Simulation summary

Q: What does HSE give for neutral V_Ge in Y3AgAl3Ge2 (P31m) (cell size N_atoms = 27)?
A: The N(E) within ~0.4 eV of E_F is 0.353 states/eV per atom.

Q: What does GGA-PBEsol give for Ca6ZnAl (I4/mmm)?
A: The N(E) within ~0.2 eV of E_F is 0.797 states/eV per atom, the arithmetic mean of the Voigt and Reuss shear moduli is 15.85 GPa, the Hill-averaged Young's modulus is 39.17 GPa, the elastic stiffness c11 is 45.94 GPa, the elastic stiffness c12 is 10.10 GPa and the elastic stiffness c13 is 19.33 GPa.

Task: estimate the vdW-DF-cx result for a SrAgIn(10-10) slab (P-62m) (13.5 Å thick).
Answer: vacuum work function 1.88 eV

Q: What does HSE give for the (11-20) surface of FrLuSe2 (R-3m) (6.2 Å film)?
A: The average nearest-neighbor distance is 2.971 Å, the height difference between the highest and lowest nuclei in the film is 5.423 Å and the shortest interatomic contact is 2.659 Å.

Task: estimate the rev-vdW-DF2 result for Au_Pt (site 1 of 3) in Pt5Al (Cmmm) (on 1 of 30 sublattice sites).
Answer: N(E) within ~0.4 eV of E_F 0.713 states/eV per atom

Q: What does HSE give for Ta2NbRu3GeSi2 (Amm2)?
A: The calculated band gap is 0.00 eV.

Q: What does GGA-PBEsol give for ZrV4IrGa2 (I4/mmm)?
A: The ΔE_f is -0.18 eV per atom.

Task: estimate the HSE result for a ReO3-type calcium zirconium hexafluoride(001) slab (4.3 Å thick).
Answer: surface energy γ 0.37 J/m2

Q: What does HSE give for In_Zr in c-trizirconium tetranitride (I-43d) (on 1 of 12 sublattice sites) (remark: doubtful: it includes the strain energy of another functional's geometry)?
A: The substitution energy is 6.78 eV.

Task: estimate the GGA-PBEsol result for HfZrPt12Ag2 (I4/mmm).
Answer: ΔE_f -0.56 eV per atom

Q: What does GGA-PBEsol give for the (100) surface of Zn5S2Te3 (I-4m2) (8.2 Å film)?
A: The surface energy γ is 0.34 J/m2.

Task: estimate the r²SCAN+SOC result for Cd_Mg in MgSc3Ir2 (P4/mmm) (on 1 of 4 sublattice sites).
Answer: substitution energy -0.47 eV

Task: estimate the PET-OMat-S (machine-learned potential) result for neutral Mg_Rh in MgZrRhIn (F-43m) (supercell size: 32 atoms, reference: pure elements).
Answer: defect formation enthalpy ΔH_f 2.75 eV

Task: estimate the HSE result for a silver mercuric iodide(101) slab (I-42m) (22.6 Å thick).
Answer: CBM depth below vacuum 4.09 eV

Task: estimate the SevenNet-0 (machine-learned potential) result for an Y2NiP(010) slab (Amm2) (11.6 Å thick).
Answer: surface energy γ 1.14 J/m2

Q: What does r²SCAN give for a TaNi2Al5(100) slab (I4/mmm) (7.9 Å thick)?
A: The surface energy γ is 1.88 J/m2.

Q: What does GGA-PBEsol give for a RhCo4Ga5(110) slab (P4/mmm) (6.1 Å thick)?
A: The average nearest-neighbor distance is 2.438 Å, the height difference between the highest and lowest nuclei in the film is 4.362 Å and the shortest interatomic contact is 2.365 Å.

Q: What does r²SCAN give for neutral Ga_Al (next to 3 As and 1 P) in Ga5Al3P3As5 (P3m1) (cell size N_atoms = 48)?
A: The calculated largest E_g near the Fermi energy is 1.338 eV and the calculated energy gap between occupied and unoccupied states is 1.338 eV.

Q: What does r²SCAN+D4 give for neutral V_Zn (site 1 of 4) in Mg3HgZn4Te8 (P3m1) (supercell size: 48 atoms, reference: pure elements) (remark: doubtful: it includes the strain energy of another functional's geometry)?
A: The defect formation enthalpy ΔH_f is 2.94 eV.

Task: estimate the r²SCAN result for the (10-10) surface of La2RuCo3 (P63/mmc) (13.3 Å film) (remark: doubtful).
Answer: surface energy γ 0.29 J/m2

Q: What does r²SCAN+rVV10 give for cubic tricopper nitride?
A: The calculated energy gap between occupied and unoccupied states is 0.163 eV.

Q: What does r²SCAN+D3(BJ)-ATM give for SrScAs (P4/nmm)?
A: The N(E) within ~0.2 eV of E_F is 0.655 states/eV per atom.

Q: What does GGA-PBEsol give for the (100) surface of SrCaCr2O8 (I-4m2) (7.4 Å film)?
A: The valence band maximum below the vacuum level is 7.33 eV.

Q: What does DD-r²SCANH give for Mn_Li in cation-ordered rock-salt trilithium niobate (on 1 of 12 sublattice sites)?
A: The calculated energy gap between occupied and unoccupied states is 2.579 eV, the cell spin magnetic moment is 4 μ_B and the maximum site-projected spin moment is 4.462 μ_B.